| Crystal | Case | Method | Remark | ¹⁷O quadrupole coupling C_Q (eQV_zz/h) [MHz] |
|---|---|---|---|---|
| amorphous InGaZnO4 (cooled at 3 K/ps) | O atom (bonded to 2 In and 2 Zn; 3.36 Å from the defect) at an O vacancy holding two H (charge +2; as one H on metal and a hydroxyl; the missing O was bonded to 2 In, 1 Ga and 1 Zn; nearest metals Ga at 1.9 Å, Zn at 2.1 Å, In at 2.3 Å, In at 2.5 Å and Zn at 3.3 Å) | HSE06 on r2SCAN geometries | such values missed their lab check; a learned potential made the glass; the sign means little, as η is near 1 | 1.79 |